Crystal	Space group	Method	Refractive index n (λ → ∞)	Optical permittivity ε_opt	Refractive index at 589 nm	Birefringence in the long-wavelength limit	Birefringence at 589 nm	Photon energy hν at the 1 per micron onset of direct absorption [eV]
Sr2NF	I41/amd	r2SCAN shifted to the HSE06 gap	2.10	4.42	2.32	0.133	0.173	2.36